Computed values

SrAu2 (Imma, orthorhombic) / r2SCAN+rVV10 / mean surface energy of the equilibrium shape 0.869 J/m² / share of the equilibrium shape on its main form of face 48 % / flatness of the equilibrium shape 1.24 / elongation of the equilibrium shape 1 / sphericity of the equilibrium shape 0.93 / formation energy of a 5 nm particle -0.587 eV per atom
MnFe6Ga6 (R-3m, rhombohedral) / r2SCAN / mean surface energy of the equilibrium shape 1.40 J/m² / share of the equilibrium shape on its main form of face 40 % / flatness of the equilibrium shape 1 / elongation of the equilibrium shape 1.06 / sphericity of the equilibrium shape 0.94 / formation energy of a 5 nm particle 0.092 eV per atom
InAlO3 (C2/m, monoclinic) / r2SCAN / mean surface energy of the equilibrium shape 0.966 J/m² / share of the equilibrium shape on its main form of face 48 % / flatness of the equilibrium shape 2.13 / elongation of the equilibrium shape 1.16 / sphericity of the equilibrium shape 0.79 / formation energy of a 5 nm particle -2.436 eV per atom
Zn2Mn2Nb2O9 (P-3c1) / r2SCAN / mean surface energy of the equilibrium shape 0.85 J/m² / share of the equilibrium shape on its main form of face 37 % / flatness of the equilibrium shape 1.31 / elongation of the equilibrium shape 1 / sphericity of the equilibrium shape 0.89 / formation energy of a 5 nm particle -2.229 eV per atom
HgGaSbTe (Pmn21) / r2SCAN+rVV10 / mean surface energy of the equilibrium shape 0.38 J/m² / share of the equilibrium shape on its main form of face 44 % / flatness of the equilibrium shape 1.531 / elongation of the equilibrium shape 1.21 / sphericity of the equilibrium shape 0.88 / formation energy of a 5 nm particle -0.093 eV per atom
Sb4Te2S (R-3m, rhombohedral) / r2SCAN+rVV10 / mean surface energy of the equilibrium shape 0.32 J/m² / share of the equilibrium shape on its main form of face 53 % / flatness of the equilibrium shape 2.5 / elongation of the equilibrium shape 1 / sphericity of the equilibrium shape 0.78 / formation energy of a 5 nm particle -0.029 eV per atom
BaRh2Zn3 (P6/mmm, hexagonal) / r2SCAN+rVV10 / mean surface energy of the equilibrium shape 1.215 J/m² / share of the equilibrium shape on its main form of face 35 % / flatness of the equilibrium shape 1 / elongation of the equilibrium shape 1.11 / sphericity of the equilibrium shape 0.96 / formation energy of a 5 nm particle -0.200 eV per atom
HfTi2C3 (P-3m1, trigonal) / r2SCAN / mean surface energy of the equilibrium shape 1.758 J/m² / share of the equilibrium shape on its main form of face 100 % / flatness of the equilibrium shape 1 / elongation of the equilibrium shape 1 / sphericity of the equilibrium shape 0.81 / formation energy of a 5 nm particle -0.793 eV per atom
BiSc3Te2 (Immm, orthorhombic) / PBEsol / mean surface energy of the equilibrium shape 0.435 J/m² / flatness of the equilibrium shape 1 / elongation of the equilibrium shape 1.01 / sphericity of the equilibrium shape 0.81 / formation energy of a 5 nm particle -0.931 eV per atom
Zr4CN3 (Cmmm) / r2SCAN / mean surface energy of the equilibrium shape 1.63 J/m² / flatness of the equilibrium shape 1.01 / elongation of the equilibrium shape 1 / sphericity of the equilibrium shape 0.81 / formation energy of a 5 nm particle -1.556 eV per atom
La3PbO (Pm-3m, cubic) / r2SCAN+rVV10 / mean surface energy of the equilibrium shape 1.05 J/m² / flatness of the equilibrium shape 1 / elongation of the equilibrium shape 1 / sphericity of the equilibrium shape 0.97 / formation energy of a 5 nm particle -1.451 eV per atom
Hf3ZrC2 (R-3m, rhombohedral) / r2SCAN+rVV10 / mean surface energy of the equilibrium shape 2.38 J/m² / share of the equilibrium shape on its main form of face 66.4 % / flatness of the equilibrium shape 1.01 / elongation of the equilibrium shape 1 / sphericity of the equilibrium shape 0.91 / formation energy of a 5 nm particle -0.449 eV per atom
Ta4ZnB (P4/mcc, tetragonal) / r2SCAN / mean surface energy of the equilibrium shape 2.86 J/m² / share of the equilibrium shape on its main form of face 26 % / flatness of the equilibrium shape 1 / elongation of the equilibrium shape 1.05 / sphericity of the equilibrium shape 0.97 / formation energy of a 5 nm particle -0.018 eV per atom
high-pressure clinoenstatite (MgSiO3) / r2SCAN / mean surface energy of the equilibrium shape 1.247 J/m² / share of the equilibrium shape on its main form of face 42 % / flatness of the equilibrium shape 1.2 / elongation of the equilibrium shape 1.24 / sphericity of the equilibrium shape 0.89 / formation energy of a 5 nm particle -2.954 eV per atom
ScTi2Sn (Cmcm, orthorhombic) / r2SCAN+rVV10 / mean surface energy of the equilibrium shape 1.60 J/m² / share of the equilibrium shape on its main form of face 34 % / flatness of the equilibrium shape 1.1 / elongation of the equilibrium shape 1.01 / sphericity of the equilibrium shape 0.94 / formation energy of a 5 nm particle -0.135 eV per atom
Mg2Ag6Ga (P-62m, hexagonal) / r2SCAN+rVV10 / mean surface energy of the equilibrium shape 1.16 J/m² / share of the equilibrium shape on its main form of face 35 % / flatness of the equilibrium shape 1.092 / elongation of the equilibrium shape 1 / sphericity of the equilibrium shape 0.97 / formation energy of a 5 nm particle 0.077 eV per atom
SrPt3Ag2 (P6/mmm, hexagonal), face: (1 0 2) / r2SCAN / mean surface energy of the equilibrium shape 1.26 J/m² / share of the equilibrium shape on its main form of face 31 % / flatness of the equilibrium shape 1 / elongation of the equilibrium shape 1.08 / sphericity of the equilibrium shape 0.97 / formation energy of a 5 nm particle -0.279 eV per atom
BaSr4O5 (R-3m, rhombohedral) / r2SCAN+U / mean surface energy of the equilibrium shape 0.54 J/m² / share of the equilibrium shape on its main form of face 100 % / flatness of the equilibrium shape 1 / elongation of the equilibrium shape 1 / sphericity of the equilibrium shape 0.806 / formation energy of a 5 nm particle -2.901 eV per atom
Y5TeSe4 (R-3m) / r2SCAN+rVV10 / mean surface energy of the equilibrium shape 0.744 J/m² / flatness of the equilibrium shape 1.02 / elongation of the equilibrium shape 1 / sphericity of the equilibrium shape 0.85 / formation energy of a 5 nm particle -1.773 eV per atom
Cu2HgSiS4 (Pmn21) / r2SCAN+rVV10 / mean surface energy of the equilibrium shape 0.486 J/m² / formation energy of a 5 nm particle -0.416 eV per atom
Sc3MgIn4 (P4/mmm, tetragonal) / r2SCAN / mean surface energy of the equilibrium shape 1.03 J/m² / flatness of the equilibrium shape 1 / elongation of the equilibrium shape 1.18 / sphericity of the equilibrium shape 0.93 / formation energy of a 5 nm particle -0.289 eV per atom
Ba2SrTi2O7 (I4/mmm, tetragonal) / r2SCAN / mean surface energy of the equilibrium shape 0.66 J/m² / share of the equilibrium shape on its main form of face 52 % / flatness of the equilibrium shape 2.122 / elongation of the equilibrium shape 1 / sphericity of the equilibrium shape 0.81 / formation energy of a 5 nm particle -3.262 eV per atom
orthorhombic GdNiO3 / r2SCAN / mean surface energy of the equilibrium shape 1.48 J/m² / share of the equilibrium shape on its main form of face 39 %
Sr3MnRuO7 (Cmcm) / r2SCAN / mean surface energy of the equilibrium shape 0.937 J/m² / share of the equilibrium shape on its main form of face 42 % / flatness of the equilibrium shape 1.42 / elongation of the equilibrium shape 1.03 / sphericity of the equilibrium shape 0.86 / formation energy of a 5 nm particle -2.360 eV per atom